Computed values

Task: estimate the BEEF-vdW result for the cadmium platinum oxide Cd2PtO4 (Cmmm).
Answer: computed band gap 0.44 eV

Q: What does HSE06 give for the potassium sodium zinc oxide KNaZn3O4 (Cm) (+2.25% biaxial strain in the (001) plane)?
A: The computed band gap is 2.86 eV.

Q: What does r2SCAN give for CdAlSbTe (R3m)?
A: The computed smallest direct gap is 1.430 eV.

Q: What does MACE-MPA-0 (machine-learned potential) give for the Co-Mn-Fe compound Co6Mn5Fe (C2/m)?
A: The shear modulus (Hill average) is 84.18 GPa, the Young's modulus (Hill average) is 192.0 GPa, the Poisson's ratio (Hill average) is 0.140, the longitudinal speed of sound in a polycrystal is 4.837 km/s, the transverse speed of sound in a polycrystal is 3.129 km/s and the elastic Debye temperature is 459.5 K.